Within r2SCAN+rVV10, Nb3MoTe8 in Pm, no. 6 is found to have a mean Nb Bader volume of 15.7 Å³, a mean Mo Bader volume of 16.8 Å³ and a mean Te Bader volume of 32.3 Å³.
NbPdCu4 in F-43m, no. 216 was studied in r2SCAN, where its DOS at the Fermi level equals 0.73 per eV per atom.
Within r2SCAN, Y2Rh4PtB4 in Fmmm, no. 69 is found to have a K0 of 198 GPa.
Ti2V3Si4 in P2_1/c, no. 14 was studied in r2SCAN, where its ρλ along the worst axis equals 24.0 ×10⁻¹⁶ Ω m².
Within r2SCAN, HfTi2Al5 in I4/mmm is found to have a Ti–Al nearest-neighbor distance of 2.74 Å and a Hf–Al nearest-neighbor distance of 2.82 Å.
Within r2SCAN, Ti2Pd8Au in C2/m, no. 12 is found to have a L* (CIELAB colour) of 83, an a* value of 0.00, a CIELAB b* of -1 and a CIE 1976 a,b chroma of 1.
Within r2SCAN, Li3Mn2TaS6 in C2/m, no. 12 is found to have a computed band-gap energy of 0.58 eV.
Sr2MgRh4Sb3 in P-4m2, no. 115 was studied in r2SCAN, where its DOS at the Fermi level equals 0.64 per eV per atom.
Within r2SCAN+U, RbNaNpF6 in P-31c is found to have a Np–F nearest-neighbor distance of 2.17 Å, a Na–F nearest-neighbor distance of 2.31 Å and a Rb–F nearest-neighbor distance of 2.84 Å.
CsCl-type ScIr was studied in r2SCAN, where its K0 equals 181 GPa.
Within r2SCAN, La4IrSn in C2/c, no. 15 is found to have a principal component of the electric field gradient at the tin site of 5.56 ×10²¹ V/m² and a Sn-site field-gradient asymmetry parameter of 0.13.
K2Mg2Si2O7 in P-31m, no. 162 was studied in r2SCAN, where its magnitude of e²qQ/h at the Mg site equals 0.391 MHz, its position of the highest-frequency peak in the magnesium NQR spectrum equals 0.117 MHz, its principal component of the electric field gradient at the silicon site equals 4.42 ×10²¹ V/m² and its Si-site field-gradient asymmetry parameter equals 0.00.